{"formula": "non-crystalline Si3N4 functionalized with NH2 at 4.3 groups/nm² and NH at 4.3 groups/nm²", "case": "surface N atom (bonded to H and Si, and to Si of the adsorbate; 1.1 Å below the adsorbate-free surface's top heavy atom) beside intact adsorbed SiCl4, coverage 0.86 per nm²", "xc": "HSE06 ΔSCF on r2SCAN+rVV10 geometries", "remark": "its lab check passed, but had no case like this; one small patch, and a learned potential made the glass; the surface is metastable, as it has a lower form; a bond of the surface opens", "binding energy Eb of the nitrogen 1s level with respect to the vacuum level of the surface without adsorbates (calibrated to one measured line) [eV]": 401.69, "N 1s relative binding energy (substrate line set to zero) [eV]": 0.62}
{"formula": "(101) surface of α-cristobalite SiO2 with a single-silanol density of 4.9 nm⁻²", "case": "N atom (in C12H31MoN4; bonded to 2 C and Mo; N-C 1.45 Å, N-Mo 1.97 Å) of the adsorbed product of the step O-H* + Mo(NtBu)2(NMe2)2 → O-Mo(NtBu)(NHtBu)(NMe2)2*, coverage 0.61 per nm²", "xc": "HSE06 ΔSCF on r2SCAN+rVV10 geometries", "remark": "its lab check passed, but had no case like this; the product may have lower forms", "binding energy Eb of the nitrogen 1s level with respect to the vacuum level of the surface without adsorbates (calibrated to one measured line) [eV]": 403.47}
{"formula": "bare TiSi2 (001) substrate (C54 phase)", "case": "N atom (bonded to H, C and N, and to Ti of the surface) of intact adsorbed benzotriazole, coverage 0.64 per nm²", "xc": "RPBE ΔSCF on r2SCAN+rVV10 geometries", "remark": "its lab check passed, but had no case like this; the thin slab distorts; the surface is metastable, as it has a lower form", "N 1s core-level binding energy relative to EF (calibrated against one experimental peak) [eV]": 400.64}
{"formula": "am-HfO2 with a surface OH concentration of 6.7 per nm²", "case": "N atom (in C11H24HfN3; bonded to H, 2 C and Hf; donating an H bond to O) of reacted HfCp(NMe2)3 (split into C9H17HfN2 (on O) and C2H7N (with H from the slab, with no bond to the surface)), coverage 0.84 per nm²", "xc": "r2SCAN ΔSCF on r2SCAN+rVV10 geometries", "remark": "its lab check passed, but had no case like this; one small patch, and a learned potential made the glass; other products may be lower", "binding energy Eb of the nitrogen 1s level with respect to the vacuum level of the surface without adsorbates (calibrated to one measured line) [eV]": 403.47}